Crystal & Space group & System & Method & Remark & Result \\
\hline
aluminium nitride & - & carbon on the nitrogen site, charge state -1 & DFT (r2SCAN) & - & off-centre shift of carbon relative to the lattice site 0.03 angstrom \\
Al$_3$Lu & Pm$\bar{3}$m & lutetium interstitial, in an interstitial hole (non-split), lowest formation energy among the sites found & r²SCAN + dilute-defect thermodynamics with r²SCAN vibrations & not checked against measurements & log10 of the equilibrium defect concentration per lattice site at 400 °C in the stoichiometric crystal -25.1; log₁₀ of the thermal-equilibrium defect concentration per lattice site at 400 °C for an 0.2 at.% Al excess -32.2; log₁₀ of the thermal-equilibrium defect concentration per lattice site at 400 °C for an 0.2 at.% Lu excess -16.1 \\
one CH4 molecule on free-standing monolayer h-BN with a six-atom hole (one ring) whose 6 rim atoms each carry one H & - & at the transition state for passing through & r²SCAN+rVV10 & - & guest harmonic frequency ω (13th highest mode, fixed sheet) 312 cm^-1; guest harmonic frequency ω (14th highest mode, fixed sheet) 238 cm^-1 \\
corundum (aluminium oxide) & - & nitrogen on the oxygen site complexed with copper in an interstitial position, lowest formation energy configuration for each q & DFT (r2SCAN) & not checked against measurements & (+1/+2) charge transition level above the VBM 1.15 eV; dε(+2/+1)/dP, referenced to the VBM -8 meV/GPa; pressure coefficient of the energy separation from the (+2/+1) level up to the CBM 58 meV/GPa \\
low-density non-crystalline InGaZnO$_4$ (mass density 5.53 g/cm³) & - & O atom (bonded to 2 Ga and 1 Zn; 3.20 Å from the defect) at an O vacancy holding one H (charge +1; as H on metal; the missing O was bonded to 1 In, 1 Ga and 2 Zn; nearest metals Ga at 1.9 Å, Zn at 2.0 Å, In at 2.3 Å, Zn at 2.6 Å and Ga at 3.5 Å) & DFT (r2SCAN) & not checked against measurements; a learned potential made the glass; without the cell's charged background, about 0.2 eV higher per unit of positive charge; with the core hole its sign may differ & initial-state contribution to the O 1s binding energy shift from the average over O atoms in the defect-free film 0.28 eV; initial-state ΔBE(O 1s) vs. the same atom without the defect 0.16 eV \\
SiMe3(NHSiMe3) adsorbed on Mo(110), with half a layer of O in threefold hollows (2×1) & - & coverage 0.89 per nm², intact & r²SCAN+rVV10 & - & distortion energy of the surface on adsorption 0.01 eV; molecular deformation energy on adsorption 0.06 eV; adsorbate-surface interaction energy E$_{int}$ at the adsorbed geometry -0.98 eV; E$_{ads}$,nl (nonlocal dispersion part of the adsorption energy) -0.68 eV \\
polar orthorhombic (Pca21) ZrO2 with Se on 6.25% of the anion sites & - & zero external stress, Zr$_{32}$O$_{60}$Se$_4$ periodic cell, one domain, index 1 for the long axis and 3 for the polar axis, pointing along P relative to fluorite & DFT (LDA) & not checked against measurements & piezoelectric stress coefficient e$_{33}$ -2.15 C m⁻²; piezoelectric stress coefficient e$_{31}$ -0.96 C m⁻²; piezoelectric stress coefficient e$_{32}$ -1.06 C m⁻²; piezoelectric stress coefficient e$_{15}$ -0.11 C m⁻²; piezoelectric stress coefficient e$_{24}$ 0.28 C m⁻² \\
H$_2$S on the chlorinated rutile TiO$_2$(110) surface carrying 2.6 terminal and 2.6 bridging Cl atoms per nm² & - & non-dissociative adsorption, θ = 0.87 nm⁻² & ωB97M-V//r²SCAN+rVV10 & not checked against measurements; depends on the slab's thickness & binding energy to the surface (negative if bound) -0.90 eV \\